DFT results

* Ti4WCu3 [P4/mmm]: r²SCAN magnetic moment per atom 0.30 Bohr magnetons per atom
* rhombohedral Ni3Co3Ru [No. 160], +0.75% equibiaxial strain in (0001): PBEsol magnetic moment per atom 0.88 Bohr magnetons per atom
* orthorhombic Ni4CoMn [No. 47]: LDA magnetic moment per atom 0.77 Bohr magnetons per atom
* tetragonal FeRb3O4 [No. 139], with the lattice vectors of K3FeO4: r²SCAN (remark: doubtful: two programs disagree under PBEsol) magnetic moment per atom 0.62 Bohr magnetons per atom
* orthorhombic Ni5PdCo3Fe3 [No. 25], under an applied pressure of 4 GPa: SOGGA magnetic moment per atom 1.38 Bohr magnetons per atom
* monoclinic In2Au3Co [No. 8]: r²SCAN magnetic moment per atom 0.27 Bohr magnetons per atom
* cubic copper difluoride [No. 205]: HSE06 magnetic moment per atom 0.33 Bohr magnetons per atom
* orthorhombic SnCoCuAu [No. 40]: PBEsol magnetic moment per atom 0.25 Bohr magnetons per atom
* monoclinic VSeS [No. 6], ferromagnetic (010) sheets with alternating magnetization: rev-vdW-DF2 magnetic moment per atom 0.00 Bohr magnetons per atom
* cubic CoFe7 [No. 225]: HSE06 magnetic moment per atom 2.92 Bohr magnetons per atom
* monoclinic MnBa2B2O6 [No. 12], ferromagnetic (010) sheets with alternating magnetization: MS1 magnetic moment per atom 0.00 Bohr magnetons per atom
* orthorhombic NiRbCsCl5 [No. 44]: optPBE-vdW magnetic moment per atom 0.12 Bohr magnetons per atom
* cubic NbTi2PbO6 [No. 225], under an applied pressure of 8 GPa: PBEsol magnetic moment per atom 0.25 Bohr magnetons per atom
* rhombohedral PuB2C [No. 166], +3% equibiaxial strain in (10-10): r²SCAN magnetic moment per atom 1.19 Bohr magnetons per atom
* monoclinic RhNiCs2S4 [No. 13], -3% uniaxial strain parallel to [010]: HSE06 magnetic moment per atom 0.12 Bohr magnetons per atom
* orthorhombic CoMo2Ti [No. 44], moments alternating up-down-up-down: PBEsol magnetic moment per atom 0.00 Bohr magnetons per atom
* cubic AlFeNi2 [No. 225]: WC magnetic moment per atom 0.81 Bohr magnetons per atom
* rhombohedral GaNiGe2O6 [No. 146], with the lattice vectors of NiGaPb2O6: PBEsol magnetic moment per atom 0.17 Bohr magnetons per atom
* monoclinic Ga2Co4Y2La [No. 12], +2.25% strain along [001], no Poisson relaxation: r²SCAN magnetic moment per atom 0.58 Bohr magnetons per atom
* Co3NiAl4 [P3m1]: HSE06 magnetic moment per atom 0.66 Bohr magnetons per atom
* tetragonal Ru3MnTi2 [No. 123], with the lattice vectors of V2MnRu3: mBEEF magnetic moment per atom 0.59 Bohr magnetons per atom
* orthorhombic ZnNiPt2 [No. 47], magnetic ordering: ferromagnetic: LAK magnetic moment per atom 0.35 Bohr magnetons per atom
* CrFe2Ru [I4/mmm]: BEEF-vdW (remark: doubtful) magnetic moment per atom 0.35 Bohr magnetons per atom
* orthorhombic CuOF [No. 33]: r2SCAN+D3(BJ) magnetic moment per atom 0.17 Bohr magnetons per atom